First-principles data

We ran ωB97M-V/SMD//B3LYP-D4 on the intermediate in the aqueous cleavage of the Y-O bond of Y(OH)F(H2O)-OY(OH)2(H2O) (a cluster model of Y2O3) by H2O2 (keeping its O-O bond) (3 further explicit waters, etchant at 1 mol/L, a path on which the metal first binds the new group; at this point: with the bond whole and a new group other than water on the metal) and found that its Y-O WBO (bond to leaving group) is 0.48.

We ran ωB97M-V/SMD//B3LYP-D4 on the first transition state in the aqueous cleavage of the Y-O bond of Y(OH)2(H2O)-OSi(OH)3 (a cluster model of a silicate of Y) by HF (3 further explicit waters, etchant at 1 mol/L, a path on which the metal first binds the new group; at this point: Y-F forms) and found that its Y-O WBO (bond to leaving group) is 0.60 and its Wiberg index for the partially formed Y-F bond is 0.12.

When TS2 (YCl₂(H₂O)-OY(OH)₂(H₂O) + HF, Y–O cleavage, Y₂O₃ cluster model, aq.) (3 further explicit waters, etchant at 1 mol/L, a path on which the metal first binds the new group; at this point: Y-O breaks) is calculated with ωB97M-V/SMD//B3LYP-D4, the Y-O WBO (bond to leaving group) is 0.08, the IAO charge on the central Y atom is 1.32 e and the intrinsic atomic orbital (IAO) charge of the departing oxygen is -0.84 e.